Computed values

Crystal	Symmetry	Functional	Result
tetragonal Cu4La2Ge3As	P4mm, #99	r²SCAN	crystallographic density D_x 7.55 g/cm3; energy relative to competing phases 32 meV atom⁻¹; crystal binding energy relative to isolated atoms 4.43 eV atom⁻¹; DOS at the Fermi level 0.15 per eV per atom
InAl53N54	R3	HSE	theoretical band gap 5.38 eV